Calculated properties

We ran RPBE on r2SCAN geometries on vacancy-assisted ruthenium migration in HfC (Fm-3m) (occupying the Hf lattice site, associated with a missing Hf atom) (remark: not checked against measurements; a lower path may be missing; activation energies built on it missed their lab check) and found that its migration barrier in all three dimensions is 4.29 eV and its energy of the highest solute–vacancy exchange transition state above the lowest-energy solute–vacancy pair is 3.49 eV.
When $\mathrm{Ti_{i}}$ diffusion in IrO$_2$ (P4$_2$/mnm) is calculated with optB86b-vdW on r2SCAN geometries (remark: not checked against measurements; a structure wasn't relaxed in its final electronic state), the diffusion barrier along [001] is 0.11 eV, the migration barrier in all three dimensions is 1.45 eV and the dissolution energy of Ti at the rate-limiting saddle point (reference: bulk titanium) is -1.61 eV.
We ran PBEsol on r2SCAN geometries on vacancy-assisted yttrium migration in IrAl (Pm-3m) (occupying the Al lattice site, associated with a missing Al atom) (remark: not checked against measurements; activation energies built on it missed their lab check) and found that its migration barrier in all three dimensions is 2.24 eV and its energy of the highest solute–vacancy exchange transition state above the lowest-energy solute–vacancy pair is 2.24 eV.
We ran GGA-PBEsol on diffusion of the pair of substitutional Sb and a vacancy on Si sites along the (103)[010] symmetric tilt grain boundary in C11b MoSi2 (remark: not checked against measurements) and found that its diffusion barrier along [010] is 1.61 eV, its diffusion barrier along [-301] is 2.40 eV, its lowest-direction migration energy relative to bulk is 0.63 eV and its migration barrier in the easiest direction minus the bulk's, plus the segregation energy is -0.65 eV.
When diffusion of the Ti vacancy along the Σ13 (510)[001] symmetric tilt grain boundary in rock-salt TiN is calculated with r²SCAN (remark: not checked against measurements), the diffusion barrier along [001] is 2.90 eV, the diffusion barrier along [1-50] is 3.83 eV, the lowest-direction migration energy relative to bulk is -0.97 eV and the migration barrier in the easiest direction minus the bulk's, plus the segregation energy is -1.48 eV.
We ran r²SCAN on ruthenium diffusion via vacancies in RuAl (Pm-3m) (native-atom diffusion, not impurity diffusion) (remark: not checked against measurements; activation energies built on it missed their lab check) and found that its migration barrier in all three dimensions is 2.08 eV.
When Na migration by the interstitial mechanism in Nb4N3 (I4/mmm) is calculated with RPBE on r2SCAN geometries (remark: not checked against measurements), the migration energy in the (001) plane is 2.39 eV, the upper-bound activation energy for migration in three dimensions is 3.10 eV and the dissolution energy of Na at the rate-limiting saddle point (reference: bulk sodium) is 9.90 eV.
When $\mathrm{Be_{i}}$ diffusion in NbB$_2$ (P6/mmm) is calculated with PBEsol on r2SCAN geometries (remark: not checked against measurements), the migration energy in the (001) plane is 1.39 eV, the migration barrier in all three dimensions is 1.58 eV, the dissolution energy of Be at the rate-limiting saddle point (reference: bulk beryllium) is 6.57 eV, the ΔE (true interstitial − most stable form, on a host atom's site) is 0.74 eV and the diffusion barrier between interstitial sites, excluding paths that rest on a host atom's site is 0.65 eV.